Formula  Space group  Case  Theory  Remark  Result  experimental value
BaMgO5Y2(100) slab  Immm  film 3.8 angstroms in thickness  r²SCAN  -  electron affinity 1.39 eV  -
Br5P  Pbcm  point defect Va_Br^0 (site 1 of 4), supercell size: 48 atoms  r²SCAN  -  net spin moment of the cell 1.002 μB; largest spin moment on one atom 0.179 μB  -
CaIrLaSr2  P4/mmm  point defect Au_Ir, 1 out of 6  HISS  -  density of states within about 0.4 eV of the Fermi level 0.677 states/eV per atom  -
Cl5Cs2OTa  I4mm  point defect Cs_i^0, supercell size: 36 atoms  r²SCAN+D3(BJ)  doubtful  net spin moment of the cell 0.039 μB; largest spin moment on one atom 0.153 μB  -
Au6BaPd2Sr7  Fmm2  -  r²SCAN  -  mean distance from Ba to its 7 nearest neighbours 3.349 Å  -
β′-MoO3  -  -  DD-r²SCANH  -  calculated widest gap near the Fermi level 3.273 eV; calculated gap between filled and empty levels 3.273 eV  MoO3 (Pnma): band gap 2.9 eV
Al3Co2Fe(110) slab  P4/mmm  film 6.0 angstroms in thickness  HSE06  doubtful  work function 4.54 eV  -
Ca2GaPt7Si3  I-4m2  point defect Bi_Si (5-fold site), 1 out of 6  PBEsol  -  substitution energy 2.76 eV  -